Calculated properties

[DFT-HSE06] orthorhombic Mg₂Hg₃Te₃SSe in C222₁: mass density = 6.107 g/cm^3, mean NN distance = 2.657 angstrom, unit cell dimension a = 6.308 angstrom, b lattice parameter = 31.23 angstrom, c-axis lattice parameter = 6.316 angstrom, average distance d_avg from S to the 4 nearest atoms = 2.605 angstrom
[optPBE-vdW] (101̄0) rhombohedral InSnBr₃ surface in R3̄, 4.5 Å film: conduction band minimum below the vacuum level = 3.07 eV
[DFT-r2SCAN] tetragonal Y₂Pd₃ZnSi₄ in P4̄m2, cobalt incorporated on the palladium sublattice (CoPd) (4-fold site), 1 in 12: substitutional energy = 1.11 eV
[r²SCAN+rVV10] (110) tetragonal MnCoCdSi surface in P4mm, 7.8 Å film: mean density of states in a window of roughly ±0.2 eV centred on EF = 0.622 states/eV per atom, spin polarization near the Fermi level = -34.98 %, largest atomic spin magnetic moment = 3.564 μ_B
[DFT-PBEsol] tetragonal Ni₂AuIn₂ in P4/mbm (remark: without LO-TO splitting): highest optical phonon frequency at Γ = 253 cm^-1
[DFT-HSE06] monoclinic Mg₃Au₂Ge₄ in C2/m (remark: doubtful): mean density of states in a window of roughly ±0.4 eV centred on EF = 0.271 states/eV per atom
[DFT-HSE06] monoclinic Ta₆Nb₅ in C2/m (remark: doubtful: it includes the strain energy of another functional's geometry): enthalpy of formation = 0.00 eV per atom
[DFT-r2SCAN] tetragonal AgAlSiSe₄ in I4̄, zinc incorporated on the silver sublattice (ZnAg), 1 in 5: unit cell dimension a = 5.817 angstrom, c-axis lattice parameter = 10.27 angstrom, mean dopant–neighbour distance over the 4 closest atoms = 2.534 angstrom, relative change in volume per atom = 0.186 %